Calculated properties

Q: What does HSE06 + spin-orbit coupling give for the junction between ZnTe and HgCdSe (6.25% Hg), coherently strained to (110)-oriented ZnTe?
A: The band offset CBM(Hg₀.₀₆₂₅Cd₀.₉₃₇₅Se) − CBM(ZnTe) is -1.424 eV, the band offset VBM(ZnTe) − VBM(Hg₀.₀₆₂₅Cd₀.₉₃₇₅Se) is 0.693 eV, the theoretical energy gap of ZnTe is 1.989 eV and the theoretical energy gap of Hg₀.₀₆₂₅Cd₀.₉₃₇₅Se is 1.258 eV.

Q: What does HSE06 + spin-orbit coupling give for In0.0625Al0.5Ga0.4375N/GaN on GaN(10−10)?
A: The band offset CBM(GaN) − CBM(In₀.₀₆₂₅Al₀.₅Ga₀.₄₃₇₅N) is -0.284 eV, the theoretical energy gap of In₀.₀₆₂₅Al₀.₅Ga₀.₄₃₇₅N is 3.657 eV and the theoretical energy gap of GaN is 3.222 eV.

Task: estimate the HSE06 + spin-orbit coupling result for InSb/InAs0.375Sb0.625 on InAs0.375Sb0.625(001) (remark: a layer has next to no gap).
Answer: band offset CBM(InAs₀.₃₇₅Sb₀.₆₂₅) − CBM(InSb) -0.397 eV, band offset VBM(InSb) − VBM(InAs₀.₃₇₅Sb₀.₆₂₅) 0.257 eV, theoretical energy gap of InSb 0.113 eV and theoretical energy gap of InAs₀.₃₇₅Sb₀.₆₂₅ -0.027 eV

Q: What does HSE06 + spin-orbit coupling give for the junction between AlGaSb (56.25% Al) and In₀.₄₃₇₅Al₀.₅₆₂₅P₀.₄₃₇₅Sb₀.₅₆₂₅, coherently strained to (001)-oriented GaSb?
A: The band offset CBM(In₀.₄₃₇₅Al₀.₅₆₂₅P₀.₄₃₇₅Sb₀.₅₆₂₅) − CBM(Al₀.₅₆₂₅Ga₀.₄₃₇₅Sb) is -0.225 eV, the band offset VBM(Al₀.₅₆₂₅Ga₀.₄₃₇₅Sb) − VBM(In₀.₄₃₇₅Al₀.₅₆₂₅P₀.₄₃₇₅Sb₀.₅₆₂₅) is 0.308 eV, the theoretical energy gap of Al₀.₅₆₂₅Ga₀.₄₃₇₅Sb is 1.232 eV and the theoretical energy gap of In₀.₄₃₇₅Al₀.₅₆₂₅P₀.₄₃₇₅Sb₀.₅₆₂₅ is 1.315 eV.